Simulation summary

gaseous HfCl2(NMe2)2, name: dichlorobis(dimethylamido)hafnium by ωB97M-V//ωB97X-D3(BJ) (remark: not checked against measurements) => VIE 8.53 eV, adiabatic ionization energy (AIE) 7.90 eV, adiabatic electron affinity Eea 0.09 eV, first VDE of the corresponding monoanion 1.09 eV